DFT results

GGA-PBEsol run on titanium indium bismuth arsenide (Ti15In6Bi2As) in Fmmm finished: cell volume per atom = 17.8 Å^3/atom
optPBE-vdW run on uranium technetium carbide (UTcC2) in Pnma, (001) slab, 16.4 Å thick film finished: electronic density of states near the Fermi level (within about 0.2 eV) = 1.446 states/eV per atom
vdW-DF3-opt1 run on Sr-Mg-Pt compound SrMg2Pt in R3m, (11-20) slab, 11.5 Å thick film (remark: doubtful) finished: electronic density of states near the Fermi level (within about 0.2 eV) = 0.468 states/eV per atom
GGA-PBEsol run on Cu2 S1 Se2 Si1 in Cmc2_1 finished: transverse wave speed cT in a polycrystalline solid = 2.551 km/s, Debye temperature from elastic wave velocities = 317.6 K
GGA-PBEsol run on NiB (nickel monoboride) in C2/c, Ga(B), sublattice concentration 1/16 finished: substitutional energy = 1.91 eV
r²SCAN run on Ge1 Te2 Y3 in C2/m, Sc(Y) (site 2 of 2), sublattice concentration 1/18 finished: substitutional energy = 0.63 eV
r²SCAN run on iridium nickel oxide (Ir2NiO6) in P4_2/mnm, (100) slab, 6.6 Å thick film finished: electronic density of states near the Fermi level (within about 0.2 eV) = 0.342 states/eV per atom, degree of spin polarisation around EF = -1.84 %, maximum spin magnetic moment on a single atom = 1.490 μ_B
r²SCAN run on Hf3S2SeTe3 in R3, sheet, 1 layer finished: ionisation energy = 4.89 eV